[HLE16] Ag1 As1 O4 Zn1 in I-4, +0.75% (001) biaxial strain: ⟨ε_∞⟩ = 2.753, polarization-averaged long-wavelength refractive index = 1.659, linear birefringence (e-ray index minus o-ray index) = -0.047
[r2SCAN+D3(BJ)-ATM] Al1 Ga1 In2 N4 in Pc: ⟨ε_∞⟩ = 5.895, polarization-averaged long-wavelength refractive index = 2.428
[r2SCAN meta-GGA] Cs1 Mg2 Na1 P2 in P4mm: ⟨ε_∞⟩ = 5.642, polarization-averaged long-wavelength refractive index = 2.375
[DFT (PBEsol)] Cl3 Cs2 F1 H2 in Fmm2, [100] axis strained uniaxially by +2.4%: ⟨ε_∞⟩ = 2.427, polarization-averaged long-wavelength refractive index = 1.558
[DFT (PBEsol)] ScGaAlN3 in I4mm (remark: doubtful): ⟨ε_∞⟩ = 9.662, polarization-averaged long-wavelength refractive index = 3.108
[DFT (PBEsol)] BaCu2O2 in I41/amd, +4.5% shear strain between [001] and [100] (remark: doubtful): ⟨ε_∞⟩ = 6.286, polarization-averaged long-wavelength refractive index = 2.507
[DFT (PBEsol)] Au1 La1 Se2 in C2/m, cell parameters taken from LaAuS2 (remark: doubtful): ⟨ε_∞⟩ = 9.058, polarization-averaged long-wavelength refractive index = 3.010
[DFT (PBEsol)] Cl4 Cs1 O1 Ta1 in C2: ⟨ε_∞⟩ = 3.438, polarization-averaged long-wavelength refractive index = 1.854
[DFT (PBEsol)] Al3 As5 Ga1 Sc1 in Imm2 (remark: doubtful): ⟨ε_∞⟩ = 10.56, polarization-averaged long-wavelength refractive index = 3.250
[DFT (PBEsol)] SrZnPtO4 in P2/m: ⟨ε_∞⟩ = 4.779, polarization-averaged long-wavelength refractive index = 2.186
[DFT (PBEsol)] Be2 Hg1 S2 Se2 Zn1 in Cmm2: ⟨ε_∞⟩ = 7.276, polarization-averaged long-wavelength refractive index = 2.697
[r2SCAN+D3(BJ)-ATM] GaAlSb2 in Pmm2 (remark: doubtful): ⟨ε_∞⟩ = 12.24, polarization-averaged long-wavelength refractive index = 3.499
[DFT (PBEsol)] Bi1 Nb2 O8 Sb1 in I-4: ⟨ε_∞⟩ = 7.122, polarization-averaged long-wavelength refractive index = 2.669, linear birefringence (e-ray index minus o-ray index) = -0.200
[r2SCAN meta-GGA] La3BiO6 in R-3: ⟨ε_∞⟩ = 4.496, polarization-averaged long-wavelength refractive index = 2.120, linear birefringence (e-ray index minus o-ray index) = -0.048
[DFT (PBEsol)] H4 K1 N2 Na1 in Pm: ⟨ε_∞⟩ = 2.828, polarization-averaged long-wavelength refractive index = 1.682
[DFT (PBEsol)] Hf1 Hg1 I6 in R-3 (remark: doubtful): ⟨ε_∞⟩ = 9.198, polarization-averaged long-wavelength refractive index = 3.033